formula  theory  remark  result
junction between Ba0.5Sr0.5Hf0.25Ti0.75O3 and NaNbO3, pseudomorphic on NaNbO3(001)  a dielectric-dependent hybrid with spin–orbit coupling  -  valence band offset of the first layer with respect to the second layer 0.193 eV; calculated band gap of the first layer 3.631 eV; calculated band gap of the second layer 3.531 eV
β-Al0.5Ga1.5O3/β-Al0.25In0.25Ga1.5O3 on β-AlIn0.25Ga0.75O3(001)  a dielectric-dependent hybrid with spin–orbit coupling  this method failed a lab check: barrier for holes  valence band offset of the first layer with respect to the second layer -0.027 eV